Computed values

the complex of a regular Si–Si bond and added Cl close to the Si(001)–SiO2 interface (structural model 2) (1.9 Å into the Si from interface 1) was studied in r2SCAN (remark: one site in one model; the defect moves or rebonds away from this site; includes a wider rearrangement of the stack; its rebonding leaves an atom further out short of a bond; the same calculation in HSE06 missed its lab check), where its transition level above valence band of Si (+1/0) equals 0.19 eV. Within HSE06, a Si vacancy near the interface of Si2N2O on Si(001) (5.2 Å into the Si from interface 1, at a site bonded to 4 Si) (remark: one site in one model; a nearby site is lower; a lower state of another sort isn't counted; this method missed its lab check) is found to have a transition level above valence band of Si (0/-1) of 0.97 eV, a transition level below conduction band of Si (0/-1) of 0.15 eV, a transition level above valence band of amorphous Si2N2O (0/-1) of 2.46 eV and a transition level below conduction band of amorphous Si2N2O (0/-1) of 2.55 eV. a silicon monovacancy near the interface of Si4O5N2 with the (001) face of silicon (3.4 Å into the Si from interface 1) was studied in HSE06 (remark: one site in one model; a nearby site is lower; a lower state of another sort isn't counted; a broken-symmetry spin state; this method missed its lab check), where its transition level above valence band of Si (+1/0) equals 0.08 eV and its transition level above valence band of Si (0/-1) equals 0.73 eV. a Si vacancy near the interface in a ZrO2/SiO2/Si(001) stack (7.2 Å into the Si from interface 1, the upper (001) face of Si against SiO2, at a site bonded to 4 Si) was studied in TASK (remark: one site in one model; one charge is only metastable; a nearby site is lower; a lower state of another sort isn't counted; the same calculation in HSE06 missed its lab check), where its transition level above valence band of Si (+2/+1) equals -0.40 eV. a two-Si-backed N dangling-bond trap near the Si3N4-on-Si(001) interface (0.6 Å into the Si from interface 1) was studied in HSE06 (remark: one site in one model; this method failed its lab check), where its transition level above valence band of Si (0/-1) equals 0.28 eV. V_O near the HfSiO4/Si(001) interface (1.2 Å into the amorphous HfSiO4 from interface 2, the lower (001) face of Si against HfSiO4, at a site bonded to 1 Hf + 1 Si) was studied in HSE06 (remark: one site in one model; one charge is only metastable; not converged with the cell's size; a lower structure may be missing; this method missed its lab check), where its transition level above valence band of Si (+2/0) equals -0.15 eV, its transition level below conduction band of Si (+2/0) equals 1.27 eV, its transition level above valence band of amorphous HfSiO4 (+2/0) equals 3.16 eV and its transition level below conduction band of amorphous HfSiO4 (+2/0) equals 2.74 eV. near-interface H interstitial in Al2O3/Si(001) (1.0 Å into the amorphous Al2O3 from interface 2, the lower (001) face of Si against Al2O3, bonded to 1 O at charge +1, bonded to 1 Si at charge -1) was studied in HISS (remark: one site in one model; its depth differs with its charge; the same calculation in HSE06 missed its lab check), where its transition level above valence band of Si (+1/-1) equals 1.10 eV. Within r2SCAN, interstitial O near the interface of HfO2 on Si(001) (0.7 Å into the Si from interface 1, the upper (001) face of Si against HfO2, bonded to 2 Hf + 1 Si at charge 0, bonded to 3 Hf at charge -2) (remark: one site in one model; one charge is only metastable; includes a wider rearrangement of the stack; the defect moves or rebonds away from this site; not converged with the cell's size; its depth differs with its charge; the same calculation in HSE06 missed its lab check) is found to have a transition level above valence band of Si (0/-2) of 1.20 eV.